BaSb (space group Fm-3m) / r2SCAN / density 4.832 g/cm³ / mean distance to the nearest neighbour 3.544 Å / lattice constant a 7.089 Å / shortest distance from Ba to another atom 3.544 Å
Mo2CrSi6 (space group C222) / r2SCAN / density 5.941 g/cm³ / mean distance to the nearest neighbour 2.496 Å / lattice constant a 4.507 Å / lattice constant b 7.883 Å / lattice constant c 6.488 Å / mean distance from the Mo site to its 10 nearest neighbours 2.591 Å
rhombohedral iron(III) telluride (space group R-3, rhombohedral) / PBEsol / density 8.248 g/cm³ / mean distance to the nearest neighbour 2.523 Å / lattice constant a 6.609 Å / lattice constant c 15.79 Å / mean distance from the Fe site to its first shell of neighbours 2.573 Å
rhombohedral hafnium vanadium oxide (HfV3O6) (space group R-3, rhombohedral) / r2SCAN / density 5.984 g/cm³ / mean distance to the nearest neighbour 1.911 Å / lattice constant a 7.754 Å / lattice constant c 13.66 Å / mean distance from the V site to its 5 nearest neighbours 2.001 Å
Ti2Ge2Te7 (space group C2/m) / PBEsol / density 5.954 g/cm³ / mean distance to the nearest neighbour 2.743 Å / lattice constant a 6.745 Å / lattice constant b 12.29 Å / lattice constant c 7.853 Å / β of the conventional cell 103.7 °
trigonal tantalum tungsten vanadium oxide (Ta2WVO8) (space group P3m1, trigonal) / r2SCAN+rVV10 / density 8.663 g/cm³ / mean distance to the nearest neighbour 2.038 Å / lattice constant a 2.881 Å / lattice constant c 19.33 Å / mean distance from the O site to its 3 nearest neighbours 2.039 Å
Mg3Y2Lu2Co2 (space group Pm) / r2SCAN / density 5.749 g/cm³ / mean distance to the nearest neighbour 2.715 Å
G-phase MnAl12, +1.5% equibiaxial strain in (001) / r2SCAN / density 3.031 g/cm³ / mean distance to the nearest neighbour 2.655 Å / shortest distance from Mn to its first shell of neighbours 2.641 Å / longest distance from Mn to its first shell of neighbours 2.665 Å / strain normal to the (001) plane -0.843 %
monoclinic C4H8N2Te4 (space group C2/m, monoclinic) / r2SCAN+D3(BJ) / density 3.454 g/cm³ / mean distance to the nearest neighbour 1.329 Å / lattice constant a 11.37 Å / lattice constant b 14.18 Å / lattice constant c 3.549 Å / β of the conventional cell 92.74 °
monoclinic SrPtSbAs (space group P2_1/m, monoclinic) / PBEsol / density 8.258 g/cm³ / mean distance to the nearest neighbour 2.722 Å
monoclinic Mn-Pd-Pt-Ni compound MnPdPt2Ni2 (space group P2/m, monoclinic) / PBEsol / density 14.14 g/cm³ / mean distance to the nearest neighbour 2.589 Å / lattice constant a 4.492 Å / lattice constant b 2.688 Å / lattice constant c 6.510 Å / β of the conventional cell 91.49 °
tetragonal Nb-Ru-Ni-Al compound Nb4Ru2NiAl9 (space group P4mm, tetragonal) / r2SCAN / density 5.979 g/cm³ / mean distance to the nearest neighbour 2.701 Å / lattice constant a 3.943 Å / lattice constant c 15.63 Å / mean distance from the Nb site to its 12 nearest neighbours 2.783 Å
rhombohedral barium lanthanum tin oxide (BaLa2SnO6) (space group R-3, rhombohedral) / HSE06 / density 6.204 g/cm³ / mean distance to the nearest neighbour 2.200 Å / lattice constant a 6.272 Å / lattice constant c 14.85 Å / mean distance from the Ba site to its 6 nearest neighbours 2.645 Å
orthorhombic Ta-Mo-Ni-Co compound TaMo3Ni2Co2 (space group Fmm2, orthorhombic) / r2SCAN / density 11.20 g/cm³ / mean distance to the nearest neighbour 2.592 Å / lattice constant a 5.287 Å / lattice constant b 7.472 Å / lattice constant c 10.57 Å / mean distance from the Ni site to its 12 nearest neighbours 2.650 Å
tetragonal Hf-Ru-Ga compound Hf4Ru5Ga (space group P4/mmm, tetragonal) / r2SCAN / density 13.21 g/cm³ / mean distance to the nearest neighbour 2.740 Å / lattice constant a 3.208 Å / lattice constant c 15.75 Å / mean distance from the Ga site to its 14 nearest neighbours 2.874 Å
orthorhombic C6H4FN3 (space group Fdd2, orthorhombic) / rVV10 / density 1.564 g/cm³ / mean distance to the nearest neighbour 1.202 Å / lattice constant a 14.08 Å / lattice constant b 22.38 Å / lattice constant c 7.390 Å / mean distance from the F site to its first shell of neighbours 1.386 Å
MoZrSnSe6 (space group P312) / r2SCAN+rVV10 / density 5.880 g/cm³ / mean distance to the nearest neighbour 2.596 Å / lattice constant a 6.569 Å / lattice constant c 5.892 Å / mean distance from the Mo site to its 6 nearest neighbours 2.559 Å
tetragonal Ca-Mg-Tl-Al compound CaMgTl2Al (space group I-4m2, tetragonal) / r2SCAN / density 6.524 g/cm³ / mean distance to the nearest neighbour 2.959 Å / lattice constant a 4.486 Å / lattice constant c 12.65 Å / mean distance from the Tl site to its 5 nearest neighbours 2.838 Å
tetragonal ordered NbW0.25Mo0.75 (space group I4/mmm, tetragonal), 50% unlike-species pairs, I4/mmm ordering / r2SCAN / density 10.47 g/cm³ / mean distance to the nearest neighbour 2.786 Å / lattice constant a 4.553 Å / lattice constant c 25.80 Å
trigonal potassium nickel rhodium chloride (KNiRhCl6) (space group P-31c, trigonal) / PBEsol / density 3.068 g/cm³ / mean distance to the nearest neighbour 2.414 Å / lattice constant a 6.070 Å / lattice constant c 14.02 Å
Sc2CuO4 (space group I4/mmm) / PBEsol / density 4.939 g/cm³ / mean distance to the nearest neighbour 1.994 Å / lattice constant a 3.684 Å / lattice constant c 10.77 Å / mean distance from the Sc site to its 4 nearest neighbours 2.108 Å
hexagonal cobalt niobium silicide (Co6NbSi4) (space group P-6m2, hexagonal) / PBEsol / density 7.427 g/cm³ / mean distance to the nearest neighbour 2.263 Å / lattice constant a 6.418 Å / lattice constant c 3.502 Å / mean distance from the Nb site to its 12 nearest neighbours 2.813 Å
rhombohedral selenium (space group R-3m, rhombohedral) / r2SCAN+D3(BJ) / density 5.094 g/cm³ / mean distance to the nearest neighbour 2.158 Å / lattice constant a 3.419 Å / lattice constant c 15.26 Å / mean distance from the Se site to its first shell of neighbours 2.158 Å; vs experiment: Se (phase not stated): density 4.81 g/cm³ (printed as specific gravity)
tetragonal yttrium hafnium germanide (YHfGe) (space group I4/mmm, tetragonal) / r2SCAN / density 8.277 g/cm³ / mean distance to the nearest neighbour 2.943 Å / lattice constant a 4.184 Å / lattice constant c 15.59 Å / mean distance from the Hf site to its 8 nearest neighbours 2.924 Å
monoclinic hafnium tin selenide (HfSn2Se6) (space group C2/m, monoclinic) / r2SCAN+rVV10 / density 6.259 g/cm³ / mean distance to the nearest neighbour 2.691 Å / lattice constant a 14.28 Å / lattice constant b 3.797 Å / lattice constant c 9.019 Å / β of the conventional cell 105.0 °
orthorhombic Nb-Cu compound NbCu2 (space group Immm, orthorhombic) / PBEsol / density 9.008 g/cm³ / mean distance to the nearest neighbour 2.602 Å / lattice constant a 2.619 Å / lattice constant b 3.928 Å / lattice constant c 7.886 Å / mean distance from the Cu site to its 12 nearest neighbours 2.674 Å
Hf4NbN4 (space group I4/m) / r2SCAN / density 12.67 g/cm³ / mean distance to the nearest neighbour 2.213 Å / lattice constant a 7.049 Å / lattice constant c 4.551 Å / mean distance from the Nb site to its 4 nearest neighbours 2.255 Å
orthorhombic hafnium vanadium molybdenum nitride (HfVMo2N2) (space group Amm2, orthorhombic) / r2SCAN / density 9.884 g/cm³ / mean distance to the nearest neighbour 2.004 Å / lattice constant a 3.012 Å / lattice constant b 7.138 Å / lattice constant c 7.022 Å / mean distance from the Hf site to its 3 nearest neighbours 2.224 Å
orthorhombic yttrium gallium selenide (YGaSe3) (space group Pnma, orthorhombic) / r2SCAN / density 5.691 g/cm³ / mean distance to the nearest neighbour 2.598 Å / lattice constant a 7.314 Å / lattice constant b 9.588 Å / lattice constant c 6.584 Å / mean distance from the Se site to its first shell of neighbours 2.675 Å
tetragonal Ba2Al2P2O (space group I4/mmm, tetragonal) / r2SCAN / density 3.996 g/cm³ / mean distance to the nearest neighbour 2.489 Å / lattice constant a 3.987 Å / lattice constant c 21.26 Å / mean distance from the Al site to its 2 nearest neighbours 1.993 Å
tetragonal V-Co-Cd compound VCoCd2 (space group P4/mmm, tetragonal) / r2SCAN / density 8.256 g/cm³ / mean distance to the nearest neighbour 2.815 Å / lattice constant a 3.981 Å / lattice constant c 4.249 Å / mean distance from the Co site to its 12 nearest neighbours 2.879 Å
monoclinic gallium scandium aluminum oxide (Ga2ScAlO6) (space group C2/m, monoclinic) / HSE06 / density 5.050 g/cm³ / mean distance to the nearest neighbour 1.850 Å / lattice constant a 9.057 Å / lattice constant b 5.344 Å / lattice constant c 4.857 Å / β of the conventional cell 120.7 °